We ran r2SCAN+rVV10 on bis(1-dimethylamino-2-propoxo)copper adsorbed on a full inhibitor layer of (dimethylamino)trimethylsilane (bound by SiMe3(NMe2) + H* → SiC3H9* + C2H7N; 2.8 per nm²), less one molecule per cell, on amorphous SiO2 with 4.1 OH per nm² (1.45 nm² cell) (remark: not checked against measurements; one patch of a glass that a learned potential made; the slab has a lower form) and found that its adsorption energy for molecular (undissociated) adsorption, negative if favourable is -1.11 eV.

When the reaction HfCp(NMe2)3 → C11H22HfN3* + H* (by C-H scission; HfCp(NMe2)3 = (cyclopentadienyl)tris(dimethylamido)hafnium) at a full inhibitor layer of isopropanol (bound by iPrOH → C3H7O* + ½ H2; 3.4 per nm²) on bare Cu(111) (1.48 nm² cell) is calculated with r2SCAN+rVV10 (remark: not checked against measurements; a product has no bond to the surface, and might desorb; the inhibitors move aside, over an unknown barrier), the reaction energy with the products still adsorbed, referenced to the separated reactants is 0.39 eV.

When the reaction [C4H9S]* + Ru(acac)2(CO)2 → [C4H9S]Ru(acac)2(CO)* + CO (Ru(acac)2(CO)2 = bis(acetylacetonato)dicarbonylruthenium) at a full inhibitor layer of butanethiol (bound by BuSH → C4H9S* + ½ H2; 5.6 per nm²), less one molecule per cell, on clean (100)-oriented TiN surface (in-plane cell area 1.78 nm²) is calculated with optB88-vdW//r2SCAN+rVV10 (remark: not checked against measurements; the reference layer relaxed to a lower form), the overall energy change of reaction from isolated reactants to isolated products is 2.99 eV.

When the reaction Ru(acac)3 → C15H20O6Ru* + H* (by C-H scission; Ru(acac)3 = tris(acetylacetonato)ruthenium) at a full inhibitor layer of acetic acid (bound by AcOH → C2H3O2* + ½ H2; 7.6 per nm²), less one molecule per cell, on clean ruthenium (0001) surface (lateral cell area 1.57 nm², under 10 Pa of gas) is calculated with transition-state theory on rev-vdW-DF2//r2SCAN+rVV10 (remark: not checked against measurements; with estimated vibrations), the Arrhenius activation energy Ea with the adsorbed state as initial state, T = 250 °C is 1.20 eV, the log10(k/s⁻¹) from the adsorbed state at 250 °C is -2.5, the log10 of the rate constant of the reverse reaction in s⁻¹ at 250 °C is 9.3 and the log10 of the reactive sticking probability at 250 °C is -14.2.

We ran HSE06-D3(BJ)//r2SCAN+rVV10 on H2O adsorbed on a full inhibitor layer of trimethoxy(phenyl)silane (bound by SiPh(OMe)3 + H* → SiC8H11O2* + CH4O; 2.5 per nm²) on amorphous HfO2 with 6.7 OH per nm² (1.19 nm² cell) (remark: r2SCAN+rVV10 missed its lab check on layers' densities and losses; one patch of a glass that a learned potential made) and found that its adsorption energy for molecular (undissociated) adsorption, negative if favourable is -0.62 eV.

We ran r2SCAN+rVV10 on H2 adsorbed on amorphous Al2O3 with 7.2 OH per nm², carrying the product of O-H* + MoCp2H2 → O-MoH2(C5H5)* + CpH (1.11 nm² cell) (remark: one patch of a glass that a learned potential made; the slab has a lower form) and found that its smallest adsorbate–substrate H–H separation is 2.42 Å and its net QTAIM (Bader) charge of the adsorbed species is 0.00 e.

When WCl5 adsorbed on a full inhibitor layer of aniline (bound by aniline → C6H6N* + ½ H2; 2.7 per nm²) on clean tungsten (110) surface (in-plane cell area 1.48 nm²) is calculated with r2SCAN+rVV10 (remark: the adsorbed precursor is ionized, so this holds only at about one per cell), the shortest Cl–H distance between the molecule and an inhibitor (Cl in the molecule, H in the inhibitor) is 2.38 Å, the W height of the precursor above the pristine layer's top heavy atom is 1.0 Å and the net QTAIM (Bader) charge of the adsorbed species is -0.77 e.

We ran r2SCAN+rVV10 on the reaction O-H* + MoO2Cl2 → O-MoO2Cl* + HCl at a full inhibitor layer of 3-hexyne (bound by hexyne + H* → C6H11*; 2.7 per nm²) on amorphous WO3 with 4.1 OH per nm² (a model of tungsten's native oxide) (1.46 nm² cell) (remark: not checked against measurements; from a constrained structure, not a true saddle; one patch of a glass that a learned potential made) and found that its apparent barrier (transition state vs. separated reactants) is 1.01 eV, its activation barrier relative to the adsorbed state is 1.52 eV and its ETS(inhibited) − ETS(uninhibited), each at its best site is 1.30 eV.